Simulation summary

formula & system & theory & remark & result \\
\hline
amorphous Ga-Zn mixed oxide with a molar Ga-to-Zn ratio of 1:2 & Zn atom (neighbours O at 1.92, 1.97, 1.99 and 2.14 Å; nearest metal Ga at 3.00 Å; 4.4 Å from the defect) at an O vacancy (charge +1; the missing O was bonded to 4 Zn; nearest metals Zn at 1.7 Å, Zn at 1.7 Å, Zn at 2.2 Å, Zn at 3.2 Å and Zn at 3.3 Å) & LAK on r2SCAN geometries & a learned potential made the glass; the structure isn't a minimum in HSE06; this form is never the stable one in HSE06 & s-orbital spin population in the atom's PAW sphere 0.002 electrons; p-electron spin moment of the atom within its PAW sphere 0.003 electrons; d spin density integrated over the atom's PAW sphere 0.002 electrons \\
amorphous In-Ga-Zn-O (In:Ga:Zn = 2:3:1) & Ga atom (bonded to 5 O at 1.85 to 2.15 Å), defect-free, quenched sample 2 & r2SCAN with semicore states & such values missed their lab check; a learned potential made the glass & ⁷¹Ga C_Q -21.2 MHz \\
gas-phase reaction HCl → Cl + H & - & RPBE//PBE0-D3(BJ) & not checked against measurements & molar reaction enthalpy at 298 K 415.2 kJ mol⁻¹ \\
gaseous thionyl chloride (SOCl2) & S atom (bonded to O and 2 Cl), isolated molecule & r2SCAN+rVV10 & - & d_S-O 1.44 Å; d_S-Cl 2.09 Å \\
fluorinated β-phase Ga2O3(010) with 11.6 F per square nanometre & reaction Ga(hfac)2* + F* + Hhfac(g) → Ga(hfac)3* + HF(g) at a top Ga atom (originally bonded to 3 F and 2 O), 1.37 nm² cell & HSE06-D3(BJ)//r2SCAN+rVV10 & not checked against measurements; a state may be metastable; crowded by its periodic images; the surface is metastable, as it has a lower form & reaction energy for uptake of the ligand 0.89 eV \\
antipolar orthorhombic (Pbca) Hf0.5Zr0.5O2 with Ga on 6.25% of the cation sites and compensating vacancies on 1.56% of the O sites & clamped to the polar phase's (001) plane at +3% biaxial strain, in its own lowest orientation, one quasi-random Hf15Zr15Ga2O63 cell & DFT-LDA & not checked against measurements & computed electronic band gap (counting any defect levels) 3.55 eV \\
hydrogen diffusion along the coincidence-site-lattice interface between rhodium (111) and nitrogen-terminated TiN(111) & matched at 16:13 surface cells, rotated by 13.9°, TiN strained by -0.4% and -0.4% & RPBE & the same calculation in r2SCAN missed its lab check; an idealized interface & substitutional H energy relative to the most stable H site there 0.00 eV; energy of H in the interstitial position above its ground-state configuration there 0.02 eV \\
reaction SiBr* → Br* + Si* on Si-terminated HfSi(210) (axes b < c < a) & - & rev-vdW-DF2 & not checked against measurements & reaction energy relative to isolated adsorbed species, without coadsorbate interactions -0.42 eV \\
gaseous AsCl2 & name: arsenic dichloride & CCSD(T)//ωB97X-D3(BJ) & not checked against measurements & VIE 8.71 eV; adiabatic ionization potential 8.61 eV; vertical electron affinity 1.55 eV \\
polar orthorhombic (Pca21) HfO2 with La on 6.25% of the cation sites and Ta on 6.25% of the cation sites & stress-free, one quasi-random Hf28La2Ta2O64 cell, uniform polarization reversal with the polar and spacer layers swapping roles & r2SCAN meta-GGA & not checked against measurements; another path to the same state is lower & polarization reversal barrier 42.2 meV per formula unit \\
native oxide of tungsten, modeled as amorphous WO3 with 4.1 OH per nm² & bis(ethylcyclopentadienyl)ruthenium adsorbed on a full inhibitor layer of acetic acid (bound by AcOH + OH* → C2H3O2* + H2O; 3.4 per nm²), 1.46 nm² cell & transition-state theory on rev-vdW-DF2//r2SCAN+rVV10 & not checked against measurements; may be too low, as electrons probably enter the slab's coarsely sampled conduction band; one patch of a glass that a learned potential made; with estimated vibrations & molecular desorption activation energy from the local Arrhenius slope at 250 °C 0.68 eV; log10 of the molecular desorption rate constant in s⁻¹ at 150 °C 10.2; log10 of the molecular desorption rate constant in s⁻¹ at 250 °C 11.7; log10 of the molecular desorption rate constant in s⁻¹ at 350 °C 12.8 \\
gas-phase reaction AgEt → Ag + Et & - & PBE0-D3(BJ) & - & r(Ag-C), leaving ligand, reactant geometry 2.109 Å; overall Wiberg-Mayer bond order between the leaving ligand and the rest of the complex 0.92; k_rel (relaxed force constant) of the bond undergoing dissociation 152 N/m; Bader charge of the leaving ligand in the reactant -0.16 e; electronic dissociation energy with fragments kept at their geometries in the reactant 181 kJ mol⁻¹ \\